First-principles data

- Zr2CuH2 in I4/mmm: DFT (LDA) DOS near EF (about ±0.2 eV) 0.709 states/eV per atom
- AlB2-type NbB2 in P6/mmm, -1.6% biaxial strain in the (10-10) plane: DFT-PBEsol DOS near EF (about ±0.2 eV) 0.314 states/eV per atom, average Fermi velocity 8.614 10⁵ m/s, strain energy per atom 10.69 meV per atom, average in-plane normal stress (+ tensile, − compressive) -11.34 GPa
- TiNbAl4 in F-43m, No. 216, on the lattice of LuNbAl4: DFT-PBEsol DOS near EF (about ±0.2 eV) 0.537 states/eV per atom
- SnGe3C2 in P3m1: DFT-HSE06 DOS near EF (about ±0.2 eV) 0.101 states/eV per atom, Voigt–Reuss–Hill shear modulus 72.18 GPa, modulus of elasticity (Hill average) 177.5 GPa, c11 202.9 GPa, c12 64.34 GPa, c13 47.08 GPa
- LaAuSi2 in R-3m, No. 166, on the lattice of LaRhSi2: DFT-PBEsol DOS near EF (about ±0.2 eV) 0.172 states/eV per atom, average Fermi velocity 5.330 10⁵ m/s, free-carrier plasma energy averaged over all directions 2.568 eV, free-carrier plasma energy in the ab plane 2.683 eV, Drude ħω_p (c-axis component) 2.320 eV, direction-averaged resistivity scaling figure of merit (ρ0λ) 43.60 10⁻¹⁶ Ω m²
- BaAgGaSn2 in I4mm, No. 107: DFT-HSE06 DOS near EF (about ±0.2 eV) 0.206 states/eV per atom
- RuNiSi2 in Cm, No. 8: DFT-r2SCAN DOS near EF (about ±0.2 eV) 0.280 states/eV per atom, average Fermi velocity 3.392 10⁵ m/s, free-carrier plasma energy averaged over all directions 2.876 eV, direction-averaged resistivity scaling figure of merit (ρ0λ) 25.20 10⁻¹⁶ Ω m²
- W2TiSi2C5 in R3m, +3% uniaxial strain along [0001]: HSE12s+SOC DOS near EF (about ±0.2 eV) 0.276 states/eV per atom
- VCo2Zn in P4/mmm, +3% shear strain between [110] and [001]: DFT-PBEsol DOS near EF (about ±0.2 eV) 1.216 states/eV per atom, average Fermi velocity 1.627 10⁵ m/s, strain energy per atom 2.791 meV per atom, shearing stress 2.684 GPa
- ordered ScTe0.5Se0.5 in P-6m2, No. 187, +1.5% uniaxial strain along [0001]: HSEsol DOS near EF (about ±0.2 eV) 0.513 states/eV per atom, average Fermi velocity 3.531 10⁵ m/s
- AgYZn4 in P6/mmm, No. 191: HISS DOS near EF (about ±0.2 eV) 0.304 states/eV per atom
- TaNb in P21/m: AM05 DOS near EF (about ±0.2 eV) 1.362 states/eV per atom, average Fermi velocity 4.260 10⁵ m/s
- V7Cr in I4/mmm, No. 139, +1.5% biaxial strain in the (001) plane: DFT-PBEsol DOS near EF (about ±0.2 eV) 1.586 states/eV per atom, strain energy per atom 5.612 meV per atom, average in-plane normal stress (+ tensile, − compressive) 4.356 GPa
- Ir2ZnAl in P4/mmm, No. 123: r2SCAN+SOC DOS near EF (about ±0.2 eV) 0.239 states/eV per atom
- In2O in P63mc, No. 186, on the lattice of Sc2O: optB86b-vdW DOS near EF (about ±0.2 eV) 0.296 states/eV per atom
- RhAl in P2/m, No. 10: N12 DOS near EF (about ±0.2 eV) 0.574 states/eV per atom